Computed values

crystal  symmetry  case  method  result
orthorhombic Co<sub>2</sub>IrPd<sub>4</sub>  Amm2  -  DFT-r2SCAN  net magnetic moment μ 0.93 μ_B/atom
tetragonal BaPtSb  I4<sub>1</sub>md  -  DFT-r2SCAN  density ρ 8.62 g/cc; ΔE vs. competing phases -61 meV/atom; cohesive energy E<sub>c</sub> 4.51 eV per atom; DOS at the Fermi level 0.50 per eV per atom
jeppeite (K2Ti6O13)  C2/m  -  DFT-r2SCAN  E<sub>f</sub> -3.20 eV per atom
Be2GeTe4  I-42m  neutral Ge vacancy, Ge-rich  r²SCAN+rVV10  defect formation energy 1.00 eV